{"formula": "monoclinic Pt₃Si", "case": "(010) slab, 7.8 Å thick", "xc": "PBEsol", "near-Fermi-level density of states (DOS, window half-width ≈ 0.2 eV) [states/eV per atom]": 0.599}
{"formula": "nickel disulfide (NiS₂)", "sg": "Pnnm", "case": "(100) slab, 18.1 Å thick", "xc": "LDA", "near-Fermi-level density of states (DOS, window half-width ≈ 0.2 eV) [states/eV per atom]": 0.707}
{"formula": "intermetallic Rh₃Pt", "sg": "P6₃/mmc", "case": "(0001) slab, 6.6 Å thick", "xc": "r²SCAN+SOC", "near-Fermi-level density of states (DOS, window half-width ≈ 0.2 eV) [states/eV per atom]": 1.814}
{"formula": "intermetallic PdAu₂In", "sg": "I-4m2", "case": "(100) slab, 10.3 Å thick", "xc": "optB86b-vdW", "remark": "doubtful", "near-Fermi-level density of states (DOS, window half-width ≈ 0.2 eV) [states/eV per atom]": 0.465}
{"formula": "intermetallic Ti₃FeRh₂", "sg": "P4/mmm", "case": "(110) slab, 8.2 Å thick", "xc": "r2SCAN", "near-Fermi-level density of states (DOS, window half-width ≈ 0.2 eV) [states/eV per atom]": 0.777}
{"formula": "Nb₂Te₃ (niobium telluride)", "sg": "C2/m", "xc": "MVS", "near-Fermi-level density of states (DOS, window half-width ≈ 0.2 eV) [states/eV per atom]": 0.584}
{"formula": "Hf2RhZn", "case": "(110) film, about 9 Å thick", "xc": "HSEsol", "near-Fermi-level density of states (DOS, window half-width ≈ 0.2 eV) [states/eV per atom]": 0.535}
{"formula": "HfTa₃Si₂ (hafnium tantalum silicide)", "sg": "Fmm2", "case": "(110) slab, 8.8 Å thick", "xc": "r²SCAN+SOC", "near-Fermi-level density of states (DOS, window half-width ≈ 0.2 eV) [states/eV per atom]": 0.582}
{"formula": "filled beta-Mn-type Mo₃Pd₂N", "case": "(001) slab, 8.5 Å thick", "xc": "PBEsol", "near-Fermi-level density of states (DOS, window half-width ≈ 0.2 eV) [states/eV per atom]": 0.809}
{"formula": "intermetallic Pd₂AuCu₃", "sg": "P4/mmm", "case": "(110) slab, 4.3 Å thick", "xc": "r2SCAN", "near-Fermi-level density of states (DOS, window half-width ≈ 0.2 eV) [states/eV per atom]": 0.375}
{"formula": "NbAu", "sg": "P4/mmm", "case": "(110) surface, 6.0 Å film", "xc": "mBEEF", "near-Fermi-level density of states (DOS, window half-width ≈ 0.2 eV) [states/eV per atom]": 0.950}
{"formula": "intermetallic AgIn₄", "sg": "I4/mmm", "case": "(110) slab, 9.3 Å thick", "xc": "r²SCAN+D4", "remark": "doubtful", "near-Fermi-level density of states (DOS, window half-width ≈ 0.2 eV) [states/eV per atom]": 0.435}